Simulation summary

## pristine monoclinic ZrO2(-111), C atom (bonded to O and Mo; one of 5 alike) of intact adsorbed Mo(CO)6, adsorbed at a surface density of 0.75 × 10¹⁴ per cm²
PBEsol ΔSCF on r2SCAN+rVV10 geometries results
remark: not checked against measurements
core-level C 1s binding-energy shift (relative to C bonded to O and Mo in gaseous hexacarbonylmolybdenum): -1.48 eV

## amorphous SiO2 surface with an OH density of 4.1 nm⁻², WCl5 adsorbed on a full inhibitor layer of bis(dimethylamino)dimethylsilane (bound by SiMe2(NMe2)2 + H* → SiC4H12N* + C2H7N; 2.1 per nm²), 1.45 nm² periodic slab, gas held at 10 Pa
transition-state theory on HSE06-D3(BJ)//r2SCAN+rVV10 results
remark: not checked against measurements; one patch of a glass that a learned potential made; the slab has a lower form; with estimated vibrations
log10 of the equilibrium fractional coverage by the intact molecule, ignoring reactions (400 °C): -5.7

## Si(100)-(2×1), with one H on each dimer atom, after replacing 3.4 H per nm² by Cl, reaction H(surface) + HCl(g) → Cl(surface) + H2(g), 1.18 nm² cell
RPBE//r2SCAN+rVV10 results
remark: r2SCAN+rVV10 missed its lab check on metals
mean reaction energy (from zero up to this coverage): -0.62 eV
mean reaction energy (from 1.7 per nm² up to this coverage): -0.60 eV

## cubic InP [F-43m, #216], point defect O(i), zero net charge
HSE06 (partly with r2SCAN force constants) + T-matrix and Boltzmann transport results
remark: the same calculation in r2SCAN missed its lab check; rough, as an atom is too loosely held to be harmonic
lattice thermal conductivity at 300 K (1e17 defects/cm³): 71.4 W/(m K)
lattice thermal conductivity at 300 K (1e18 defects/cm³): 68.4 W/(m K)
lattice thermal conductivity at 300 K (1e19 defects/cm³): 53.1 W/(m K)
lattice thermal conductivity at 300 K (1e20 defects/cm³): 26.4 W/(m K)
lattice thermal conductivity at 300 K (1e21 defects/cm³): 11.0 W/(m K)

## wurtzite AlN [P63mc], O on N's site, charge +1
r2SCAN meta-GGA results
displacement of O from the lattice site: 0.02 Å

## Heusler Au2ScAl, DFT-r2SCAN optimised crystal structure
HSE06 hybrid DFT results
ballistic conductance per area (across the (001) plane): 0.665 ×10¹⁵ S/m²
ballistic conductance per area (across the (110) plane): 0.690 ×10¹⁵ S/m²
ballistic conductance per area (across the (111) plane): 0.737 ×10¹⁵ S/m²

## body-centered cubic Ta, point defect Re(Ta)
RPBE results
remark: the same calculation in PBEsol missed its lab check
relaxation volume: -4.5 Å³
slope of the formation energy with tensile biaxial strain in the (110) plane: 52 meV/%
slope of the formation energy with tensile strain under uniaxial stress along [100]: 13 meV/%

## TiN(111), with a full layer of NH in the places of the next N, reaction N-H* + MoO2Cl2 → N-MoOCl2(OH)*, 0.93 nm² cell
optB88-vdW//r2SCAN+rVV10 results
remark: not checked against measurements
reaction energy (from the separated reactants to the adsorbed products, with the surface annealed): -1.24 eV

## NiSi(111) slab with one Br atom substituted at the Si site 0.3 Å below its Ni/Si-terminated surface, cell edges b₀ < a₀ < c₀, Br sits off the site in the optimized structure
BEEF-vdW on rescaled rev-vdW-DF2 geometries results
remark: the same calculation in rev-vdW-DF2 missed its lab check on pure metals
substitution energy (Br taken from gaseous HBr minus ½ H2, Si returned to solid Si): -0.32 eV
segregation energy (from the like site 4.9 Å deep, negative if this site is favored): -3.59 eV

## wurtzite Al0.75Sc0.25N with 8.33% In on the cation sublattice, zero stress, one Al32Sc12In4N48 special quasirandom structure (SQS)
HSE06 hybrid DFT results
remark: not checked against measurements
lattice constant a: 3.251 Å
lattice constant c: 5.076 Å

## Ir [Fm-3m, #225], kink site on a step edge running along [011] on the (100) face, 6-fold coordinated Ir site (neighbors within 3.25 Å) on vicinal (11 -2 1) with 9.9 Å wide terraces and a kink–kink distance of 8.1 Å, no reconstruction
DFT (PBEsol) results
outward displacement from the bulk site (normal to the vicinal surface): -0.20 Å
mean change in its bond lengths from the bulk: -3.6 %
centre of its occupied d states (relative to the Fermi level): -2.77 eV

## amorphous phase of In-Ga-Zn-O with 3:1:2 cation stoichiometry, In atom (bonded to 5 O; 2.97 Å from the defect) at interstitial H (charge +1; as a hydroxyl; nearest metals In at 2.6 Å, In at 2.7 Å, Ga at 2.9 Å, In at 3.0 Å and Ga at 3.1 Å)
r2SCAN meta-GGA results
remark: such values missed their lab check, which had only other elements; a learned potential made the glass
quadrupole coupling C_Q of ¹¹⁵In: -192 MHz
field-gradient asymmetry η: 0.83

## cyclo-CH2CHCHCHCHCH_ads at the Ru(10-15) surface
rev-vdW-DF2 results
shortest bond from adsorbate C to surface Ru: 2.15 Å
longest C-C bond length within the adsorbate: 1.52 Å

## cubic GaAs, point defect Ga(As), charge +1, spin 3/2, about Td symmetry, nucleus: As with 4 Ga at 2.45 Å, 6.95 Å from the atom with the most spin, mean of 12 alike
r2SCAN on HSE06 geometries results
remark: the ground state is unsure; the isotropic part lacks core polarization; in a test radical the isotropic part was over 25% off the all-electron value
isotropic ⁷⁵As hyperfine coupling a: 0.60 MHz
axial ⁷⁵As hyperfine coupling b (A∥ = a + 2b): 0.50 MHz

## wurtzite ZnO [P63mc], F on O's site, charge +1
r2SCAN + T-matrix results
remark: not checked against measurements; the defect's scattering is probably a little low; a weak resonance can come from the cell's size
resonant phonon-scattering frequency: 5.5 THz

## a-Al2O3 on a-In3GaZn2O8, O atom (bonded to 2 Al at 1.79 to 1.80 Å, 1 Zn at 2.02 Å and 1 In at 2.41 Å; 3.2 Å from the defect's centre; 0.7 Å into the amorphous In3GaZn2O8 from the interface) at an O vacancy with added NH (charge +3; spin moment 1 μB; 1.0 Å into the amorphous In3GaZn2O8 from the interface) in a stack
HSE06 ΔSCF results
remark: atoms' shifts narrowly missed their lab check; one small model of the interface; the mean of any spin-split line; includes a wider rearrangement of the stack; atoms move off their sites
core-level O 1s binding-energy shift (relative to the mean line inside the amorphous In3GaZn2O8 without the defect): 1.92 eV

## 2H-MoSe2 [P63/mmc, #194], point defect As(i)
r2SCAN+rVV10 with HSE06 band edges results
remark: a lower state may be missing; such peaks were too low in GaN
emission peak if radiative (electron capture at charge +2): 0.96 eV

## two-atom system of uncharged Br and Lu in free space, lowest state found, φ defined by V(r) = (Z_1Z_2e²/4πε_0r)φ(r)
scalar-relativistic r2SCAN results
remark: not checked against measurements
screening function (0.35 Å apart): 0.0836
screening function (0.4 Å apart): 0.0648
screening function (0.45 Å apart): 0.0513
screening function (0.5 Å apart): 0.0410
screening function (0.6 Å apart): 0.0260
screening function (0.7 Å apart): 0.0168

## reaction 8/3 CoAl(s) + Co(acac)2(g) → 4/3 Al2O3(s) + 11/3 Co(s) + 13/2 C(s) + 7/2 CH4(g), acac: acetylacetonate
optB88-vdW//rev-vdW-DF2 results
remark: this method missed its lab check, putting depositions too far uphill
electronic reaction energy: -14.12 eV
reaction free energy with each gas at 1 bar (200 °C): -15.25 eV
reaction free energy with each gas at 1 bar (300 °C): -15.44 eV
reaction free energy with each gas at 1 bar (400 °C): -15.61 eV

## amorphous phase of In-Ga-Zn-O with 10:1:1 cation stoichiometry, O atom (bonded to 4 In at 2.11 to 2.21 Å), sample 4, generated by quenching, no defect introduced
LAK on r2SCAN geometries results
remark: such values missed their lab check; a learned potential made the glass
quadrupole coupling C_Q of ¹⁷O: 1.73 MHz

## free-standing (110) film of 7 cation layers cut from zinc blende (F-43m) GaN, bare slab, Miller indices for a 4.5 × 4.5 × 4.5 Å cell
r2SCAN+rVV10 results
remark: not checked against measurements
mean cation Bader charge in cation layer 1 (counted from the surface, mean of both faces): 1.52 e
mean cation Bader charge in cation layer 2 (counted from the surface, mean of both faces): 1.60 e
mean cation Bader charge in cation layer 3 (counted from the surface, mean of both faces): 1.60 e
mean cation Bader charge in cation layer 4 (counted from the surface, mean of both faces): 1.61 e

## a-InGaO (In:Ga = 3:1), O atom (bonded to 3 In; 2.40 Å from the defect) at interstitial H (charge -1; as a hydroxyl; nearest metals In at 2.6 Å, Ga at 2.6 Å, In at 2.8 Å, In at 2.8 Å and In at 3.1 Å)
HSE06 on r2SCAN geometries results
remark: such values missed their lab check; a learned potential made the glass; it may ionize in a larger cell; metals trap two of the electrons, and in HSE06 such forms are almost never as stable as charge +1; includes a lasting rearrangement of the glass
quadrupole coupling C_Q of ¹⁷O: 4.69 MHz

## RuAl [Pm-3m, #221], vacancy on the Al sublattice at the (112) antiphase domain boundary, fault vector 1/2[11-1], slid laterally off the ideal configuration
r2SCAN meta-GGA results
remark: not checked against measurements; this method probably overstates the magnetism
segregation energy (on the site nearest the fault plane, negative if bound): -1.831 eV

## reaction W(C6H6)2(g) + 2/3 Si3H8(g) → WSi2(s) + 2 C6H6(g) + 8/3 H2(g), per W(C6H6)2 consumed
ωB97M(2) with measured sublimation enthalpies and rev-vdW-DF2's formation energy of the solid results
remark: the same calculation in ωB97M-V missed its lab check
reaction enthalpy at 298 K: -3.25 eV

## an antiparallel bilayer of CdI2-type ZnCl2 on H-MoTe2 in AbA BaC stacking, sites lettered from the bottom, anions in capitals, strained to a common lattice
rev-vdW-DF2 results
remark: not checked against measurements
valence band maximum relative to the vacuum above: -4.979 eV
conduction band minimum relative to the vacuum above: -3.852 eV

## the aqueous oxidation of the Ge-Si bond of Ge(OSiH3)3-SiH3 (a cluster model of SiGe under its native oxide) by HO2⁻, 3 further explicit waters, etchant at 1 mol/L, multistep oxidation
ωB97M-V/C-PCM//B3LYP-D4 results
remark: this method missed its lab check; another path, with a much lower barrier, may be taken instead; ωB97M-V's barriers for Ge and SiGe are far above those from measured etch rates
Gibbs energy barrier at 25 °C (largest rise from the reactants or any minimum reached first): 54.1 kJ/mol
log10 of the Eyring rate per bond in s⁻¹ (25 °C, 1 mol/L of etchant): 3.3

## reaction 13/15 Al3Ta(s) + TaF5(g) → 14/15 Ta2Al(s) + 5/3 AlF3(s)
rev-vdW-DF2 results
remark: this method missed its lab check, putting depositions too far uphill
electronic reaction energy: -5.19 eV
reaction free energy with each gas at 1 bar (200 °C): -3.97 eV
reaction free energy with each gas at 1 bar (300 °C): -3.73 eV
reaction free energy with each gas at 1 bar (400 °C): -3.49 eV

## substitutional O at the Si site 0.4 Å below the Sc-terminated ScSi(010) surface, axes c < a < b, O relaxes off the site
RPBE on rescaled rev-vdW-DF2 geometries results
remark: the same calculation in rev-vdW-DF2 missed its lab check on pure metals; metastable, as a structure with a displaced host atom lies lower
substitution energy (O taken from gaseous H2O minus H2, Si returned to solid Si): -0.28 eV
segregation energy (from the like site 5.4 Å deep, negative if this site is favored): -0.74 eV

## gaseous MoCl5(OMe2)⁺, cation of: pentachloro(dimethyl ether)molybdenum
ωB97M-V//ωB97X-D3(BJ) results
ground-state spin multiplicity: 1

## Al/Sc-terminated L12 Al3Sc(110) with a flat, clean surface, 1×1 surface unit cell
r2SCAN meta-GGA results
relaxation of the top interlayer spacing (negative if it contracts): -4.0 %

## alpha-Al2O3 [R-3c, #167], point defect C(Al), neutral, off-center C, 1 unpaired electron, defect concentration 1×10²⁰ cm⁻³, 300 K, RTA
HSE06 (partly with r2SCAN force constants) + T-matrix and Boltzmann transport results
remark: the same calculation in r2SCAN missed its lab check; leaves out scattering by the defect's spin or reorientation
phonon frequency (below which 50% of the heat is carried): 4.2 THz
phonon mean free path (below which 50% of the heat is carried): 62 nm

## aqueous [SnF3(OH)]²⁻, seesaw, singlet
ωB97M-V/SMD//B3LYP-D4 with no outer waters results
HOMO energy: -8.021 eV
LUMO energy (may be a diffuse state): 1.187 eV
continuum solvation energy: -884.7 kJ/mol
dipole moment (about the center of mass): 5.88 D